Calculated properties

crystal & system & functional & remark & result \\
\hline
bulk GaP (F-43m) in which Te substitutes for 6.25% of the P (N_Te = 1.5×10²¹ cm⁻³) & periodic array of neutral dopants, at the undoped r2SCAN lattice, no spin-orbit coupling & LAK on r2SCAN geometries & the same calculation in HSE06 missed its lab check; the sampled k-points may miss some valleys & Fermi energy measured from the top of the valence band 2.505 eV; optical m* for n-type carriers 0.426 m_e; unscreened plasma energy ħω_p 2.24 eV \\
AlP (F-43m) with Te on 6.25% of the P sites (1.5×10²¹ cm⁻³) & periodic array of neutral dopants, at the undoped r2SCAN lattice, no spin-orbit coupling & TASK on r2SCAN geometries & the same calculation in HSE06 missed its lab check & Fermi energy measured from the top of the valence band 2.892 eV; optical m* for n-type carriers 0.410 m_e; unscreened plasma energy ħω_p 2.26 eV \\
GaN in the P63mc structure containing 6.1×10²⁰ chlorine impurities per cubic centimeter on 1.39% of the nitrogen lattice positions & periodic array of neutral dopants, at the undoped r2SCAN lattice, no spin-orbit coupling & TASK on r2SCAN geometries & the same calculation in HSE06 missed its lab check & Fermi energy measured from the top of the valence band 4.253 eV; absorption-edge blueshift 1.462 eV; optical m* for n-type carriers 0.449 m_e; unscreened plasma energy ħω_p 1.94 eV \\
bulk BAs (F-43m) in which Ge substitutes for 6.25% of the B (N_Ge = 2.3×10²¹ cm⁻³) & periodic array of neutral dopants, at the undoped r2SCAN lattice, no spin-orbit coupling & LAK on r2SCAN geometries & the same calculation in HSE06 missed its lab check; the Fermi level is uncertain & Fermi energy measured from the top of the valence band 1.987 eV \\
SrTiO$_{3}$ in the cubic Pm-3m structure with 6.25% of the Sr atoms replaced by Ce (1.0×10²¹ cm⁻³) & periodic array of neutral dopants, at the undoped r2SCAN lattice, no spin-orbit coupling & LAK on r2SCAN geometries & the same calculation in HSE06 missed its lab check; forms that distort the whole host were lower & Fermi energy measured from the top of the valence band 2.765 eV; optical m* for n-type carriers 0.782 m_e; unscreened plasma energy ħω_p 1.36 eV \\